Calculated properties

HSE gives CdZnGa4S8 (space group P-4) a computed VBM–CBM gap of 3.4 eV.
HSE gives monoclinic SrTcBr6 (space group C2/m) a computed VBM–CBM gap of 2.5 eV.
HSE predicts that Nd2(C2O4)(HPO3)2·4H2O (space group P-1) (remark: 4f levels left out) has a computed VBM–CBM gap of 5.6 eV.
HSE gives triclinic C11H15Cl2NO6 (space group P-1) a computed VBM–CBM gap of 2.4 eV.